{"formula": "ZrTiRh2Sb2", "sg": "Pm, no. 6", "xc": "r2SCAN", "n-type DOS effective mass [m₀]": 0.76, "electron effective density of states (Nc) at room temperature [cm⁻³]": 1.7e+19, "splitting between the lowest and second-lowest conduction bands [eV]": 0.06, "hole mass [m₀]": 0.76, "density of states effective mass of holes [m₀]": 2.3, "effective DOS N_v (T = 300 K) [cm⁻³]": 8.9e+19}
{"formula": "Np2O3Cl4", "sg": "P-1", "xc": "r2SCAN+rVV10", "n-type DOS effective mass [m₀]": 5.5, "electron effective density of states (Nc) at room temperature [cm⁻³]": 3.2e+20, "ΔE to next CB (same spin) [eV]": 0.05, "hole mass [m₀]": 13, "density of states effective mass of holes [m₀]": 14, "effective DOS N_v (T = 300 K) [cm⁻³]": 1.4e+21}
{"formula": "RbSr2NbO5", "sg": "Immm, no. 71", "xc": "r2SCAN", "n-type DOS effective mass [m₀]": 3.0, "electron effective density of states (Nc) at room temperature [cm⁻³]": 1.3e+20, "splitting between the lowest and second-lowest conduction bands [eV]": 0.01, "hole mass [m₀]": 4.1, "density of states effective mass of holes [m₀]": 7.7, "effective DOS N_v (T = 300 K) [cm⁻³]": 5.4e+20}
{"formula": "Sr2Pb2YCu3O8", "sg": "Pmna", "xc": "r2SCAN", "n-type DOS effective mass [m₀]": 1.5, "electron effective density of states (Nc) at room temperature [cm⁻³]": 4.6e+19, "ΔE to next CB (same spin) [eV]": 0.00, "hole mass [m₀]": 0.60, "density of states effective mass of holes [m₀]": 2.0, "effective DOS N_v (T = 300 K) [cm⁻³]": 7e+19}
{"formula": "Lu2MoO6", "sg": "C2/c", "xc": "r2SCAN", "n-type DOS effective mass [m₀]": 8.4, "electron effective density of states (Nc) at room temperature [cm⁻³]": 6.1e+20, "splitting between the lowest and second-lowest conduction bands [eV]": 0.00, "hole mass [m₀]": 2.6, "density of states effective mass of holes [m₀]": 6.9, "effective DOS N_v (T = 300 K) [cm⁻³]": 4.5e+20}
{"formula": "AgCuIn2Te4", "sg": "I-4, no. 82", "xc": "r2SCAN+rVV10", "n-type DOS effective mass [m₀]": 0.058, "electron effective density of states (Nc) at room temperature [cm⁻³]": 3.5e+17, "splitting between the lowest and second-lowest conduction bands [eV]": 1.24, "hole mass [m₀]": 0.53, "density of states effective mass of holes [m₀]": 1.5, "effective DOS N_v (T = 300 K) [cm⁻³]": 4.7e+19}
{"formula": "GaSi2HS", "sg": "R3m, no. 160", "xc": "r2SCAN+rVV10", "n-type DOS effective mass [m₀]": 0.26, "electron effective density of states (Nc) at room temperature [cm⁻³]": 3.2e+18, "splitting between the lowest and second-lowest conduction bands [eV]": 1.99, "hole mass [m₀]": 0.48, "density of states effective mass of holes [m₀]": 2.1, "effective DOS N_v (T = 300 K) [cm⁻³]": 7.5e+19}
{"formula": "K4LaPu3O12", "sg": "I4/mmm, no. 139", "xc": "r2SCAN", "n-type DOS effective mass [m₀]": 5.3, "electron effective density of states (Nc) at room temperature [cm⁻³]": 3.1e+20, "ΔE to next CB (same spin) [eV]": 0.05, "separation between E_c↑ and E_c↓ [eV]": 0.15, "hole mass [m₀]": 3.9, "density of states effective mass of holes [m₀]": 4.9}
{"formula": "serrabrancaite (MnPO4·H2O)", "xc": "r2SCAN+U", "n-type DOS effective mass [m₀]": 17, "electron effective density of states (Nc) at room temperature [cm⁻³]": 1.8e+21, "ΔE to next CB (same spin) [eV]": 0.00, "hole mass [m₀]": 5.2, "density of states effective mass of holes [m₀]": 7.2, "effective DOS N_v (T = 300 K) [cm⁻³]": 4.8e+20}
{"formula": "C6H12ClNO3", "sg": "P2_1, no. 4", "xc": "r2SCAN+rVV10", "n-type DOS effective mass [m₀]": 3.8, "electron effective density of states (Nc) at room temperature [cm⁻³]": 1.9e+20, "splitting between the lowest and second-lowest conduction bands [eV]": 0.05, "hole mass [m₀]": 10, "density of states effective mass of holes [m₀]": 6.6, "effective DOS N_v (T = 300 K) [cm⁻³]": 4.2e+20}
{"formula": "Cu3Fe4CmO12", "sg": "Im-3, no. 204", "xc": "r2SCAN+U", "n-type DOS effective mass [m₀]": 28, "electron effective density of states (Nc) at room temperature [cm⁻³]": 3.6e+21, "ΔE to next CB (same spin) [eV]": 0.00, "hole mass [m₀]": 5.3, "density of states effective mass of holes [m₀]": 11, "effective DOS N_v (T = 300 K) [cm⁻³]": 9e+20}
{"formula": "C14H11DyN2O11", "sg": "P-1, no. 2", "xc": "r2SCAN+rVV10", "n-type DOS effective mass [m₀]": 5.5, "electron effective density of states (Nc) at room temperature [cm⁻³]": 3.3e+20, "splitting between the lowest and second-lowest conduction bands [eV]": 0.14, "hole mass [m₀]": 45, "density of states effective mass of holes [m₀]": 16, "effective DOS N_v (T = 300 K) [cm⁻³]": 1.6e+21}
{"formula": "PdTeO4", "sg": "Pbcn, no. 60", "xc": "r2SCAN", "n-type DOS effective mass [m₀]": 0.93, "electron effective density of states (Nc) at room temperature [cm⁻³]": 2.2e+19, "ΔE to next CB (same spin) [eV]": 0.58, "hole mass [m₀]": 2.7, "density of states effective mass of holes [m₀]": 8.1, "effective DOS N_v (T = 300 K) [cm⁻³]": 5.8e+20}
{"formula": "Li4AlRuO6", "sg": "C2, no. 5", "xc": "r2SCAN", "n-type DOS effective mass [m₀]": 9.3, "electron effective density of states (Nc) at room temperature [cm⁻³]": 7.1e+20, "ΔE to next CB (same spin) [eV]": 0.06, "hole mass [m₀]": 6.1, "density of states effective mass of holes [m₀]": 5.5, "effective DOS N_v (T = 300 K) [cm⁻³]": 3.2e+20}
{"formula": "C14H14Cl2CuN2O", "sg": "P2_1, no. 4", "xc": "r2SCAN+rVV10", "n-type DOS effective mass [m₀]": 12, "electron effective density of states (Nc) at room temperature [cm⁻³]": 9.8e+20, "ΔE to next CB (same spin) [eV]": 1.03, "density of states effective mass of holes [m₀]": 15, "effective DOS N_v (T = 300 K) [cm⁻³]": 1.4e+21, "separation of the two highest valence bands in the VBM spin channel [eV]": 0.10}
{"formula": "CoPtF6", "sg": "P-31c", "xc": "r2SCAN+U", "n-type DOS effective mass [m₀]": 6.8, "electron effective density of states (Nc) at room temperature [cm⁻³]": 4.5e+20, "ΔE to next CB (same spin) [eV]": 0.00, "separation between E_c↑ and E_c↓ [eV]": 0.02, "hole mass [m₀]": 8.5, "density of states effective mass of holes [m₀]": 7.5}
{"formula": "Na2HfGeSe4", "sg": "P2/m, no. 10", "xc": "r2SCAN", "n-type DOS effective mass [m₀]": 1.7, "electron effective density of states (Nc) at room temperature [cm⁻³]": 5.4e+19, "splitting between the lowest and second-lowest conduction bands [eV]": 1.32, "hole mass [m₀]": 0.59, "density of states effective mass of holes [m₀]": 1.1, "effective DOS N_v (T = 300 K) [cm⁻³]": 2.8e+19}
{"formula": "Cs3Sr2PaS6", "sg": "C2/m, no. 12", "xc": "r2SCAN+rVV10", "n-type DOS effective mass [m₀]": 20, "electron effective density of states (Nc) at room temperature [cm⁻³]": 2.2e+21, "splitting between the lowest and second-lowest conduction bands [eV]": 0.16, "hole mass [m₀]": 2.9, "density of states effective mass of holes [m₀]": 5.8, "effective DOS N_v (T = 300 K) [cm⁻³]": 3.5e+20}
{"formula": "Sr2TmTaO6", "sg": "P21/c", "xc": "r2SCAN", "n-type DOS effective mass [m₀]": 0.90, "electron effective density of states (Nc) at room temperature [cm⁻³]": 2.1e+19, "splitting between the lowest and second-lowest conduction bands [eV]": 0.03, "hole mass [m₀]": 5.5, "density of states effective mass of holes [m₀]": 14, "effective DOS N_v (T = 300 K) [cm⁻³]": 1.4e+21}
{"formula": "CaThV2O8", "sg": "I-4m2", "xc": "r2SCAN", "n-type DOS effective mass [m₀]": 1.4, "electron effective density of states (Nc) at room temperature [cm⁻³]": 3.9e+19, "splitting between the lowest and second-lowest conduction bands [eV]": 0.51, "hole mass [m₀]": 3.9, "density of states effective mass of holes [m₀]": 7.9, "effective DOS N_v (T = 300 K) [cm⁻³]": 5.6e+20}
{"formula": "Dy2CdTe4", "sg": "Fd-3m, no. 227", "xc": "r2SCAN+rVV10", "n-type DOS effective mass [m₀]": 0.15, "electron effective density of states (Nc) at room temperature [cm⁻³]": 1.5e+18, "splitting between the lowest and second-lowest conduction bands [eV]": 1.20, "hole mass [m₀]": 0.58, "density of states effective mass of holes [m₀]": 1.3, "effective DOS N_v (T = 300 K) [cm⁻³]": 3.9e+19}
{"formula": "Sr3ThS7", "sg": "Imm2, no. 44", "xc": "r2SCAN+rVV10", "n-type DOS effective mass [m₀]": 2.0, "electron effective density of states (Nc) at room temperature [cm⁻³]": 7.3e+19, "splitting between the lowest and second-lowest conduction bands [eV]": 0.81, "hole mass [m₀]": 1.3, "density of states effective mass of holes [m₀]": 2.9, "effective DOS N_v (T = 300 K) [cm⁻³]": 1.2e+20}
{"formula": "CsLiInBr3", "sg": "P2_1/m, no. 11", "xc": "r2SCAN+rVV10", "n-type DOS effective mass [m₀]": 1.1, "electron effective density of states (Nc) at room temperature [cm⁻³]": 2.9e+19, "splitting between the lowest and second-lowest conduction bands [eV]": 0.58, "hole mass [m₀]": 8.9, "density of states effective mass of holes [m₀]": 8.9, "effective DOS N_v (T = 300 K) [cm⁻³]": 6.6e+20}
{"formula": "AuScTe2", "sg": "P-421m", "xc": "r2SCAN+rVV10", "n-type DOS effective mass [m₀]": 0.68, "electron effective density of states (Nc) at room temperature [cm⁻³]": 1.4e+19, "splitting between the lowest and second-lowest conduction bands [eV]": 0.47, "hole mass [m₀]": 0.31, "density of states effective mass of holes [m₀]": 0.61, "effective DOS N_v (T = 300 K) [cm⁻³]": 1.2e+19}
{"formula": "Sr2AgF8", "sg": "Immm, no. 71", "xc": "r2SCAN", "n-type DOS effective mass [m₀]": 12, "electron effective density of states (Nc) at room temperature [cm⁻³]": 1e+21, "ΔE to next CB (same spin) [eV]": 0.60, "hole mass [m₀]": 24, "density of states effective mass of holes [m₀]": 17, "effective DOS N_v (T = 300 K) [cm⁻³]": 1.8e+21}
{"formula": "Rb2LiCuH4", "sg": "Fddd, no. 70", "xc": "r2SCAN", "n-type DOS effective mass [m₀]": 0.73, "electron effective density of states (Nc) at room temperature [cm⁻³]": 1.6e+19, "splitting between the lowest and second-lowest conduction bands [eV]": 1.04, "hole mass [m₀]": 4.1, "density of states effective mass of holes [m₀]": 6.4, "effective DOS N_v (T = 300 K) [cm⁻³]": 4e+20}
{"formula": "Rb3SrMg2Cl9", "sg": "P-3m1", "xc": "r2SCAN+rVV10", "n-type DOS effective mass [m₀]": 0.39, "electron effective density of states (Nc) at room temperature [cm⁻³]": 6.2e+18, "splitting between the lowest and second-lowest conduction bands [eV]": 0.73, "hole mass [m₀]": 2.3, "density of states effective mass of holes [m₀]": 8.1, "effective DOS N_v (T = 300 K) [cm⁻³]": 5.8e+20}
{"formula": "CuBS2", "sg": "P2_1, no. 4", "xc": "r2SCAN", "n-type DOS effective mass [m₀]": 2.6, "electron effective density of states (Nc) at room temperature [cm⁻³]": 1e+20, "splitting between the lowest and second-lowest conduction bands [eV]": 0.69, "hole mass [m₀]": 1.8, "density of states effective mass of holes [m₀]": 4.3, "effective DOS N_v (T = 300 K) [cm⁻³]": 2.2e+20}
{"formula": "NaLi2RhH6", "sg": "P-3m1, no. 164", "xc": "r2SCAN", "n-type DOS effective mass [m₀]": 1.2, "electron effective density of states (Nc) at room temperature [cm⁻³]": 3.5e+19, "splitting between the lowest and second-lowest conduction bands [eV]": 1.83, "hole mass [m₀]": 3.6, "density of states effective mass of holes [m₀]": 6.8, "effective DOS N_v (T = 300 K) [cm⁻³]": 4.4e+20}
{"formula": "La3As5O12", "sg": "I-43m, no. 217", "xc": "r2SCAN", "n-type DOS effective mass [m₀]": 1.4, "electron effective density of states (Nc) at room temperature [cm⁻³]": 4.3e+19, "splitting between the lowest and second-lowest conduction bands [eV]": 0.43, "hole mass [m₀]": 14, "density of states effective mass of holes [m₀]": 15, "effective DOS N_v (T = 300 K) [cm⁻³]": 1.4e+21}
{"formula": "Ca3PbH2", "sg": "Cmcm, no. 63", "xc": "r2SCAN", "n-type DOS effective mass [m₀]": 0.39, "electron effective density of states (Nc) at room temperature [cm⁻³]": 6.2e+18, "splitting between the lowest and second-lowest conduction bands [eV]": 0.63, "hole mass [m₀]": 0.47, "density of states effective mass of holes [m₀]": 0.83, "effective DOS N_v (T = 300 K) [cm⁻³]": 1.9e+19}
{"formula": "RbMgScCl6", "sg": "P-31c, no. 163", "xc": "r2SCAN+rVV10", "n-type DOS effective mass [m₀]": 16, "electron effective density of states (Nc) at room temperature [cm⁻³]": 1.5e+21, "splitting between the lowest and second-lowest conduction bands [eV]": 0.00, "hole mass [m₀]": 5.2, "density of states effective mass of holes [m₀]": 11, "effective DOS N_v (T = 300 K) [cm⁻³]": 9.6e+20}